Simulation summary

## Al(CH3)2ClI adsorbed on Al/Sc-terminated Al3Sc(111)
rev-vdW-DF2 results
remark: this method missed its lab check; some starts fell apart, so it may be short-lived
formation energy w.r.t. Al(s) + CH₄(g) + HCl(g) + HI(g) + H₂(g): -2.81 eV

## Mo(CO)₅/MoSi₂(10-11) (hexagonal phase, Si termination)
RPBE//rev-vdW-DF2 results
remark: the same calculation in rev-vdW-DF2 missed its lab check; the surface itself rearranges
ΔE_f [Mo(s), CH₄(g), H₂O(g), H₂(g) reference]: 10.48 eV

## missing O atom near the interface of amorphous HfO₂ with amorphous In₂O₃, layer: amorphous HfO₂, distance from interface 2: 1.7 Å, bonded atoms: 3 Hf + 1 In, Fermi level: VBM of a-In₂O₃, reference: O₂ molecules
HISS results
remark: one site in one model; a nearby site is lower; a lower state of another sort isn't counted; a lower structure may be missing; not checked against measurements
E^f (q = +2): -3.48 eV

## atomic H adsorbed on Mo(110) precovered with 2.9 (CH3)3CN per nm², 1.75 nm² cell
r2SCAN+rVV10//rev-vdW-DF2 results
remark: the same calculation in rev-vdW-DF2 missed its lab check on clean surfaces
ΔE_form, H₂(g) reference: -0.88 eV

## SiHCl2 adsorbed on Ni/Si-terminated NiSi(111)
rev-vdW-DF2 results
remark: this method missed its lab check
E_f [HCl(g)/SiH₄(g)/H₂(g) reference]: -2.65 eV

## AlBrI₃ adsorbed on the Al-terminated (110) surface of γ-TiAl
RPBE//rev-vdW-DF2 results
remark: the same calculation in rev-vdW-DF2 missed its lab check
ΔE_f [Al(s), HBr(g), HI(g), H₂(g) reference]: -4.12 eV

## H interstitial near Si₃N₄ on both polar faces of GaN, 0.2 Å into the amorphous Si3N4 from interface 2, the N face, (000-1), of GaN against Si3N4, bonded to 1 N at charge +1, bonded to 1 N at charge -1, Fermi level at the VBM of GaN, against H2 molecules
HSE06 results
remark: one site in one model; the H stays a proton, with its electrons on the stack's own atoms; its depth differs with its charge; not checked against measurements
E^f (q = -1): 2.42 eV

## SiHF adsorbed on Si-terminated t-WSi₂(112)
RPBE//rev-vdW-DF2 results
remark: the same calculation in rev-vdW-DF2 missed its lab check; the surface itself rearranges
E_f [HF(g)/SiH₄(g)/H₂(g) reference]: -1.22 eV

## Ru(Me-amd)2(CO) adsorbed on Ru(10-15), Me-amd: N,N'-dimethylacetamidinate
RPBE//rev-vdW-DF2 results
remark: the same calculation in rev-vdW-DF2 missed its lab check; some starts fell apart, so it may be short-lived
formation energy w.r.t. Ru(s) + CH₄(g) + NH₃(g) + H₂O(g) + H₂(g): 10.89 eV

## Cl on O's site in amorphous InGaZnO4 (cooled at 270 K/ps), at an O site originally bonded to Zn at 1.87 Å, Zn at 1.98 Å, In at 2.08 Å, In at 2.22 Å, Fermi level at the conduction band minimum, against ½Cl2 and ½O2
HISS results
remark: a learned potential made the glass; not checked against measurements; one site in one model; includes a lasting rearrangement of the glass
defect formation energy E^f[X^q] for q = +1: 2.06 eV
defect formation energy E^f[X^q] for q = -1: 2.37 eV

## CHC(O)CF(O)O adsorbed on Cu(111)
RPBE//rev-vdW-DF2 results
remark: the same calculation in rev-vdW-DF2 missed its lab check
E_form using CH₄, H₂O, HF and H₂ gases as references: 8.93 eV

## CH₂_ads on tungsten (110)
optB88-vdW//rev-vdW-DF2 results
remark: the same calculation in rev-vdW-DF2 missed its lab check
formation energy (reference species: CH₄(g), H₂(g)): 0.13 eV